| compound | symmetry | functional | energy of formation [eV per atom] |
|---|---|---|---|
| Ta2TbSmNd4N8 | No. 12 | r²SCAN | -1.55 |
| TaNbAuC | R-3m | r²SCAN | -0.48 |
| monoclinic zirconium molybdate | No. 15 | r²SCAN | -2.54 |
| Pb2BaF6 | No. 62 | r²SCAN+U | -3.10 |
| V21C20H | No. 12 | r²SCAN | -0.55 |
| NaLu2Se3 | P63/mmc | r²SCAN | -1.86 |
| Sc2RbB2O2 | No. 187 | r²SCAN | -1.96 |
| MoTiN2 | No. 194 | r²SCAN | -1.13 |